{"compound": "GeSi2O6", "space_group": "C222", "system": "in the SnSi2O6 lattice", "method": "vdW-DF-cx", "remark": "doubtful", "directionally averaged hole effective mass (harmonic mean) [m0]": 3.422}
{"compound": "alpha-Fe2O3", "system": "FM ordering", "experiment": "Fe2O3 (hematite, R-3c): band gap 2.1 eV (n-type)", "method": "DFT-HSE06", "calculated energy band gap [eV]": 2.2}
{"compound": "LiGaW2O8", "space_group": "P2/c", "system": "+4.5% shear strain between [001] and [010]", "method": "DFT-PBEsol", "average distance from each atom to its closest neighbor [angstrom]": 1.858, "shortest Ga nearest-neighbour distance [angstrom]": 1.908, "distance from gallium to the furthest atom in its first coordination sphere [angstrom]": 2.149}
{"compound": "wurtzite ZnTe", "space_group": "P6_3mc", "system": "-1.5% (0001) biaxial strain", "experiment": "unstrained ZnTe (cubic, F-43m): static permittivity 10.4 (300 K)", "method": "DFT-PBEsol", "remark": "doubtful", "static dielectric constant": 11}
{"compound": "Zr4C3Si", "space_group": "P6_3/mmc", "method": "PET-MAD-S 1.6 (machine-learned potential)", "E_f [eV/atom]": -1.0}
{"compound": "AgPdRb2F6", "space_group": "Fm-3m", "method": "PET-MAD-S 1.6 (machine-learned potential)", "E_f [eV/atom]": -2.2}
{"compound": "alpha-Ga2O3", "space_group": "R-3c", "method": "DFT (LDA)", "directionally averaged hole effective mass (harmonic mean) [m0]": 1.354}
{"compound": "GeSiO4", "space_group": "C2", "system": "+1% (010) biaxial strain", "method": "DFT-PBE", "cell volume per atom [Å3/atom]": 17}
{"compound": "PdCo6", "space_group": "C2/m", "system": "-3% (100) biaxial strain", "method": "DFT-PBEsol", "distance from palladium to the furthest atom in its first coordination sphere [angstrom]": 2.530, "relative change in the (100) interplanar spacing [%]": 3.349}
{"compound": "Rb2TeCl3Br3", "space_group": "R3m", "method": "DFT-PBE", "directionally averaged hole effective mass (harmonic mean) [m0]": 1.892}
{"compound": "PtSi5C5Sn", "space_group": "P3m1", "system": "uniaxially strained by +0.8% along [1-100]", "method": "DFT-PBEsol", "cell parameter a [angstrom]": 3.181, "cell parameter along the c axis [angstrom]": 17.01, "D_calc [g/cm³]": 5.758, "average distance from each atom to its closest neighbor [angstrom]": 1.933, "shortest C nearest-neighbour distance [angstrom]": 1.841, "distance from carbon to the furthest atom in its first coordination sphere [angstrom]": 2.170}
{"compound": "Ga2AsSb", "space_group": "P-4m2", "method": "PET-OMat-S (machine-learned potential)", "bulk elastic modulus [GPa]": 50}